compound; symmetry; case; method; remark; magnetic moment per atom [μB per atom]; experiment
Ta3Mn5B2; P4/mbm; -; DFT (PBE); -; 0.35; -
Co2 Cu1 Ni1; P6̄m2; -; LDA (VWN); -; 0.99; -
Au1 Ni7; P4/mmm; (001)-plane biaxial strain: -1.5%; DFT (PBE); -; 0.51; -
ordered MnS₀.₅Se₀.₅; P3m1; -; DFT (PBE); not the ground state; 2.47; -
barium monoferrite (BaFe₂S₄); -; (001)-plane biaxial strain: +1.6%; DFT (PBE); -; 0.00; -
Sr3Co2O5Br2; I4/mmm; -; DFT (r2SCAN); -; 0.56; -
Cd1 Cr1 Mg1 O4; Imma; -; DFT (r2SCAN); -; 0.29; -
MnAl; Pm-3m; -; DFT (LDA); -; 0.89; -
Fe1 Mn1 Pt6; P4/mmm; constrained to the MnFeNi₆ lattice; WC; -; 0.88; -
HCrO2; Pnma; -; DFT (LDA); -; 0.00; -
Co1 Cr3 Li4 O8; P2; -; DFT (r2SCAN); -; 0.19; -
Hf2 Se6 V1; -; nanosheet, isotropic in-plane strain of +1%; DFT (PBE); -; 0.13; -
Cr1 Mo1 N2; P6̄m2; constrained to the TiMoN₂ lattice; rSCAN; -; 0.90; -
Co6 P3 V2; Pmmn; -; DFT (PBE); -; 0.00; -
Mo1 Re1 Se4; P6̄m2; -; vdW-DF; -; 0.09; -
Co3 Fe1 Mn1 Pd3; P4mm; -; AM05; -; 1.50; -
Cd1 Mn2 O6 Sn1; R3; -; DFT (LDA); -; 0.79; -
Co1 Fe6 Pt1; P4/mmm; -; DFT (PBEsol); -; 2.26; -
Mn3Co2O5; R-3m; -2.25% biaxial strain in the (11-20) plane; DFT (PBE); -; 1.82; -
C2 Fe3 Ni3; C2; uniaxial [001] strain of -4.5%, laterally clamped; DFT (PBE); -; 0.78; -
MnCo2Ge; Fm-3m; -; PW91; -; 1.25; saturation moment per atom 1.23 μB (Heusler)
VCl₃ (vanadium(III) chloride); R3̄; at 2 GPa; PBE+D3(BJ); -; 0.50; -
α-VSO₅; -; FM spin arrangement; DFT (LDA); -; 0.14; -
F12 Mn1 Sb2; -; nanosheet, uniaxial strain εyy = +1.5%, y in-plane and ⊥ shortest lattice vector; DFT (PBEsol); -; 0.33; -